Computed values

Crystal; Symmetry; Case; Functional; Remark; Result
Ga4N3P; P3m1; substitutional cadmium on the gallium site (Cd_{Ga}) (site 2 of 4), 1 in 16; DFT (r2SCAN); -; density of states within about 0.4 eV of the Fermi energy 0.049 states/eV per atom
NbW3S8; P-6m2; -; revPBE; -; density of states within about 0.4 eV of the Fermi energy 0.186 states/eV per atom
Ti8Al4CN3; P-3m1; -; DFT (r2SCAN); -; density of states within about 0.4 eV of the Fermi energy 0.422 states/eV per atom
Nb2Cr2CN; P4mm; substitutional zirconium on the niobium site (Zr_{Nb}) (next to 4 C and 1 N), 1 in 8; DFT (r2SCAN); -; density of states within about 0.4 eV of the Fermi energy 0.451 states/eV per atom
SrCu4As2; R-3m; -; DFT (r2SCAN); -; density of states within about 0.4 eV of the Fermi energy 0.199 states/eV per atom
RbOs2O6; I41/amd; -; SCAN; doubtful: the average over energy may be far from the value at the Fermi level itself, and can even change the other way; density of states within about 0.4 eV of the Fermi energy 0.588 states/eV per atom
GaAs; P63/mmc; (11-20) surface, 3.8 Å film; DFT (PBE); doubtful; density of states within about 0.4 eV of the Fermi energy 0.483 states/eV per atom
NbMoN2; Pmm2; substitutional antimony on the molybdenum site (Sb_{Mo}), 12.5% Sb; DFT (PBE); -; density of states within about 0.4 eV of the Fermi energy 0.356 states/eV per atom
Zr4Co7Ge6; Im-3m; substitutional hafnium on the zirconium site (Hf_{Zr}), 25% Hf; DFT (PBEsol); -; density of states within about 0.4 eV of the Fermi energy 0.537 states/eV per atom
rock-salt LaAs; Fm-3m; neutral vacancy on the lanthanum sublattice (V_{La}), 32-atom cell; DFT (PBEsol); -; density of states within about 0.4 eV of the Fermi energy 0.376 states/eV per atom
TaMoSe2Te2; P-6m2; -; rev-vdW-DF2; doubtful; density of states within about 0.4 eV of the Fermi energy 0.527 states/eV per atom
In2GaTe2Se; P3m1; -; DFT (LDA); -; density of states within about 0.4 eV of the Fermi energy 0.410 states/eV per atom
Ti3Co3Ge2Si; P3; neutral vacancy on the germanium sublattice (V_{Ge}) (next to 6 Co and 3 Ti), 27-atom cell; DFT (PBEsol); -; density of states within about 0.4 eV of the Fermi energy 0.804 states/eV per atom
Sc3TiN4; Pm-3m; -; DFT (PBEsol); -; "density of states within about 0.4 eV of the Fermi energy 0.163 states/eV per atom; Hill shear modulus 180.9 GPa; modulus of elasticity (Hill average) 431.4 GPa; mixing enthalpy with respect to Fm-3m TiN and Fm-3m ScN 13.03 meV/atom; polycrystalline Poisson's ratio ν (Hill average) 0.192; longitudinal wave speed c_L in a polycrystal 10.09 km/s"
TiHfCN; I-4m2; neutral vacancy on the nitrogen sublattice (V_{N}) (next to 4 Hf and 2 Ti), 32-atom cell; DFT (PBEsol); -; density of states within about 0.4 eV of the Fermi energy 0.299 states/eV per atom
TaTi3Si4; Pmmm; -; DFT (PBE); -; density of states within about 0.4 eV of the Fermi energy 0.576 states/eV per atom
PtPdGeSi; Pm; substitutional gallium on the germanium site (Ga_{Ge}) (site 2 of 2), 25% Ga; r2SCAN+rVV10; -; density of states within about 0.4 eV of the Fermi energy 0.241 states/eV per atom
Ti4C3; R-3m; substitutional nitrogen on the carbon site (N_{C}) (6-fold site), 1 in 12; DFT (PBE); -; density of states within about 0.4 eV of the Fermi energy 0.602 states/eV per atom
ordered Sn0.5Ge0.5; R-3m; -; DFT (PBE); -; density of states within about 0.4 eV of the Fermi energy 0.068 states/eV per atom
Nb3AlC2; P63/mmc; neutral vacancy on the niobium sublattice (V_{Nb}) (3-fold site), 48-atom cell; DFT (r2SCAN); -; density of states within about 0.4 eV of the Fermi energy 0.284 states/eV per atom
ThPd2Si2; I4/mmm; substitutional platinum on the palladium site (Pt_{Pd}), 1 in 10; DFT (LDA); -; density of states within about 0.4 eV of the Fermi energy 0.488 states/eV per atom
Ga3AsSb2; P3m1; substitutional selenium on the arsenic site (Se_{As}), 1 in 4; revPBE; -; density of states within about 0.4 eV of the Fermi energy 0.117 states/eV per atom
NaCl-type GdSb; -; substitutional lead on the antimony site (Pb_{Sb}), 1 in 16; DFT (r2SCAN); -; "density of states within about 0.4 eV of the Fermi energy 0.193 states/eV per atom; spin polarisation of the electronic states near the Fermi level -0.57 %; maximum site-projected spin moment 7.041 μ_B"
ζ′-Au5Sn; -; neutral vacancy on the gold sublattice (V_{Au}) (next to 10 Au and 2 Sn), 24-atom cell; DFT (PBE); doubtful: the k-mesh, or the interpolation on it, may be too coarse; density of states within about 0.4 eV of the Fermi energy 0.302 states/eV per atom